Calculated properties

[RPBE//r2SCAN+rVV10] H/4H-SiC(0001) at a coverage of one H on every surface Si site, etch step (*C)3SiH + H2O2(g) → (*C)2SiH(OH) + *C(OH) (H2O2 breaking the Si-C back bond), A_cell = 0.98 nm² (remark: not checked against measurements; on the hexagonally stacked one of this polytype's two terraces): adsorption energy before reaction (negative if bound) = 0.06 eV
[RPBE//r2SCAN+rVV10] hydroxylated α-cristobalite SiO2(101) (single silanols, 4.9 OH/nm²), reaction O-Ge(OMe)3* + Se(SiMe3)2 → O-Ge(OMe)2(Se(SiMe3))* + SiMe3(OMe) (ligand swap with a co-reactant; following O-H* + Ge(OMe)4 → O-Ge(OMe)3* + MeOH; the grafted Ge is bonded to one O of the surface), A_cell = 1.63 nm² (remark: not checked against measurements): adsorption energy before reaction (negative if bound) = 0.38 eV, reaction energy (from the separated reactants to the separated products) = -0.47 eV, reaction energy (from the separated reactants to the separated products, at the best site found) = -0.50 eV, reaction energy (from the separated reactants to the adsorbed products, before desorption) = -0.15 eV, desorption energy of the gaseous product = -0.32 eV
[RPBE//r2SCAN+rVV10] β-Si3N4(0001) slab capped with 6.0 OH/nm² and 6.0 NH/nm², etch step (*N)2SiF2 + HF(g) → (*N)SiF3 + *NH (HF breaking the Si-N back bond; once the site has reacted with 1 HF; the site also has a dative bond to *NH2), A_cell = 1.50 nm² (remark: not checked against measurements; the surface is metastable, as it has a lower form): adsorption energy before reaction (negative if bound) = -0.38 eV, reaction energy (from the separated reactants to the product) = -0.03 eV
[RPBE//r2SCAN+rVV10] clean InAs(110), reaction SbH3(g) → SbH2* + H* (dissociative adsorption; SbH2 goes to the In atom and H to the As atom) at two bonded surface atoms (bare In and bare As), 1.57 nm² cell (remark: not checked against measurements): adsorption energy before reaction (negative if bound) = -0.03 eV, reaction energy (from the separated reactants to the product) = 0.04 eV, reaction energy (from the separated reactants to the product, at the best site found) = -0.33 eV
[r2SCAN+rVV10] Si(110), with one F on each top Si atom, etch step (*Si)SiF3 + Cl(g) → *Si• + SiClF3(g) (Cl• breaking the last Si-Si back bond; once the site has reacted with 2 F2), 1.25 nm² cell (remark: not checked against measurements; without the halogen atom's spin-orbit coupling): adsorption energy before reaction (negative if bound) = -0.14 eV, reaction energy (from the separated reactants to the separated products) = -3.28 eV, reaction energy (from the separated reactants to the adsorbed products, before desorption) = -3.65 eV
[r2SCAN+rVV10] Br-terminated Ge(111) (one Br per surface Ge atom), etch step Br2(g) → Br (on a further Br) + Br (on the site's neighbour Br and a further Br), with none of the surface's bonds parted (the first reaction of Br2 near the Ge-Ge back bond of (*Ge)3GeBr), A_cell = 1.25 nm² (remark: not checked against measurements): adsorption energy before reaction (negative if bound) = -0.23 eV, reaction energy (from the separated reactants to the product) = 1.57 eV
[ωB97M-V//r2SCAN+rVV10 with a CCSD(T) cluster correction] H/Ge(001)-(2×1), reaction Ga(CH3)3(g) + H* → Ga(CH3)2* + CH4(g) (exchange with a surface group; the two bonds swap partners) at a surface Sn atom next to Ge, in-plane supercell area 2.56 nm² (remark: not checked against measurements): adsorption energy before reaction (negative if bound) = -0.60 eV, reaction energy (from the separated reactants to the separated products) = -1.27 eV, reaction energy (from the separated reactants to the adsorbed products, before desorption) = -1.42 eV, desorption energy of the gaseous product = 0.15 eV
[rev-vdW-DF2//r2SCAN+rVV10] adsorbate-free AlN(10-10), reaction C3H8(g) → CH(CH3)2* + H* (dissociative adsorption; CH(CH3)2 goes to the Al atom and H to the N atom) at two bonded surface atoms (bare Al and bare N), in-plane supercell area 1.23 nm² (remark: not checked against measurements): adsorption energy before reaction (negative if bound) = -0.50 eV, reaction energy (from the separated reactants to the product) = -1.44 eV
[rev-vdW-DF2//r2SCAN+rVV10] SnF4 (001), ligand transfer F* + AlCl(CH3)2 → Cl* + AlF(CH3)2, which hands Cl to a top Sn atom (originally bonded to 6 F), 1.65 nm² slab cell (remark: not checked against measurements): adsorption energy before reaction (negative if bound) = -1.59 eV, reaction energy (from the separated reactants to the separated products) = -0.57 eV, reaction energy (from the separated reactants to the adsorbed products, before desorption) = -1.57 eV, desorption energy of the gaseous product = 1.00 eV
[rev-vdW-DF2//r2SCAN+rVV10] hydroxylated α-Al2O3(0001), with 15.3 bridging OH per nm², reaction O-TiCl3* + H2O → O-TiCl2(OH)* + HCl (co-reactant's ligand exchange; following O-H* + TiCl4 → O-TiCl3* + HCl; the grafted Ti is bonded to one O and two OH of the surface), 1.37 nm² cell (remark: not checked against measurements): adsorption energy before reaction (negative if bound) = -0.75 eV, reaction energy (from the separated reactants to the separated products) = 0.23 eV, reaction energy (from the separated reactants to the adsorbed products, before desorption) = -0.35 eV, desorption energy of the gaseous product = 0.58 eV
[ωB97M-V//r2SCAN+rVV10] bare GaP(110), etch step HBr(g) → Br (on 1 Ga) + H (on 1 P) (HBr splitting its H-Br bond, starting over Ga and P), 1.25 nm² cell (remark: not checked against measurements): adsorption energy before reaction (negative if bound) = -0.44 eV, reaction energy (from the separated reactants to the product) = -1.51 eV, energy of the same dissociation (from the separated reactants to its lowest product found, which may be bonded otherwise than in the equation) = -1.74 eV
[rev-vdW-DF2//r2SCAN+rVV10] hydroxyl-covered β-Ga2O3(010) surface bearing 5.8 terminal and 5.8 bridging OH groups nm⁻², reaction OH* + H2S → SH* + H2O (surface group's replacement), in-plane supercell area 1.37 nm² (remark: not checked against measurements): adsorption energy before reaction (negative if bound) = -0.51 eV, reaction energy (from the separated reactants to the separated products) = -0.15 eV, reaction energy (from the separated reactants to the adsorbed products, before desorption) = -0.56 eV, desorption energy of the gaseous product = 0.41 eV
[rev-vdW-DF2//r2SCAN+rVV10] adsorbate-free InN(11-20), reaction GaCl3(g) → GaCl2* + Cl* (dissociative adsorption; GaCl2 goes to the In atom and Cl to the N atom) at two bonded surface atoms (bare In and bare N), in-plane supercell area 1.40 nm² (remark: not checked against measurements): adsorption energy before reaction (negative if bound) = -3.11 eV
[r2SCAN+rVV10] bare Si0.5Ge0.5(100), with buckled dimers (p(2×2)), etch step CH3Cl(g) → CH3 (on 1 Ge) + Cl (on 1 Si) (CH3Cl breaking its C-Cl bond), 1.22 nm² cell (remark: not checked against measurements; one random arrangement of the alloy): adsorption energy before reaction (negative if bound) = -0.65 eV, reaction energy (from the separated reactants to the product) = -2.81 eV
[rev-vdW-DF2//r2SCAN+rVV10] clean w-ZnO(10-10), reaction Ti(OiPr)4 → Ti(OiPr)3* + OiPr* (dissociative adsorption), in-plane supercell area 1.34 nm² (remark: not checked against measurements): adsorption energy before reaction (negative if bound) = -3.05 eV, reaction energy (from the separated reactants to the product) = -2.28 eV, reaction energy (from the separated reactants to the product, at the best site found) = -2.96 eV
[r2SCAN+rVV10] otherwise clean GaAs(001) c(4×4)α, reaction PH3(g) + Cl* → PH2* + HCl(g) (exchange with a surface group; the molecule's H atom bonds to the surface group's Cl atom, and the rest of the molecule stays on the surface) at a surface Ga atom, an adjacent As H-terminated, middle dimer in its block, cell 1.28 nm² (remark: not checked against measurements): adsorption energy before reaction (negative if bound) = -0.84 eV, reaction energy (from the separated reactants to the separated products) = 0.65 eV, reaction energy (from the separated reactants to the adsorbed products, before desorption) = 0.78 eV
[RPBE//r2SCAN+rVV10] hydroxylated m-ZrO2(-111) slab carrying 4.5 bridging OH groups per square nanometre, reaction O-H* + Si2Cl6 → O-Si(SiCl3)Cl2* + HCl (first ligand exchange; SiCl3 = trichlorosilyl), A_cell = 1.33 nm² (remark: not checked against measurements; includes a rearrangement of the surface): adsorption energy before reaction (negative if bound) = -0.26 eV
[HSE06-D3(BJ)//r2SCAN+rVV10] adsorbate-free GaN(10-10), reaction N2H4(g) → NH2* + NH2* (dissociative adsorption; NH2 goes to the Ga atom and NH2 to the N atom) at two bonded surface atoms (bare Ga and bare N), in-plane supercell area 1.32 nm² (remark: not checked against measurements): adsorption energy before reaction (negative if bound) = -2.11 eV, reaction energy (from the separated reactants to the product) = -1.96 eV